DFT results

Calculations on Sb2OS2 in Cmc21 with DFT (r2SCAN) yield a formation energy from the elements of -0.6 eV atom⁻¹.

With r2SCAN+SOC, we obtain for CaAu2GaAl in P4/nmm a formation energy from the elements of -0.7 eV atom⁻¹.

Calculations on FeCo6Ni2 in C2/m, no. 12 with DFT (r2SCAN) yield a formation energy from the elements of 0.0 eV atom⁻¹.

Calculations on a free-standing 2D crystal of Sn3Se2S4 in P-1, no. 2 (1L) with r2SCAN+D3(BJ) yield a formation energy from the elements of -0.5 eV atom⁻¹.

Calculations on TiW2CrN2 in P4mm with hybrid DFT (HSE06) (remark: doubtful: it includes the strain energy of another functional's geometry) yield a formation energy from the elements of -0.5 eV atom⁻¹.

With r2SCAN-L, we obtain for ordered Mo2.5W0.5Si in P-4m2, no. 115 a formation energy from the elements of -0.2 eV atom⁻¹.

With DFT (PBEsol), we obtain for Mn3CrFe3Co4Si5 in R3m, no. 160 (remark: doubtful) a formation energy from the elements of -0.5 eV atom⁻¹.

With DFT (PBEsol), we obtain for Pb5SnS3Se3 in P3m1, no. 156 a formation energy from the elements of -0.5 eV atom⁻¹.

With r2SCAN+SOC, we obtain for La2Pd2SiAs in P-6m2, no. 187 (remark: doubtful: it includes the strain energy of another functional's geometry) a formation energy from the elements of -1.2 eV atom⁻¹.

Calculations on GeSSe in P2_1/c, no. 14 with r2SCAN+D3(BJ) (remark: doubtful: it includes the strain energy of another functional's geometry) yield a formation energy from the elements of -0.4 eV atom⁻¹.

With DFT (PBEsol), we obtain for Co2Pd2PtMn4 in C2/m, no. 12 a formation energy from the elements of 0.1 eV atom⁻¹.

Calculations on Hf4Ti3CN6 in R3m with DFT (r2SCAN) yield a formation energy from the elements of -1.8 eV atom⁻¹.

With SevenNet-0 (machine-learned potential), we obtain for Ba3Sr3S2Te2Se2 in P2/m, no. 10 a formation energy from the elements of -2.0 eV atom⁻¹.

With DFT (PBEsol), we obtain for Co2NiAgAl4 in Cmmm, no. 65 a formation energy from the elements of -0.5 eV atom⁻¹.

With DFT (r2SCAN), we obtain for Co2IrNi3GeSi5 in Pmm2, no. 25 a formation energy from the elements of -0.3 eV atom⁻¹.

Calculations on Mg3Au2Ag2 in R-3m with hybrid DFT (HSE06) (remark: doubtful: it includes the strain energy of another functional's geometry) yield a formation energy from the elements of -0.4 eV atom⁻¹.